Simulation summary

When Fr2NaAsI6 (Fm-3m) is calculated with r2SCAN+rVV10, the atomic volume is 42.0 Å^3/atom.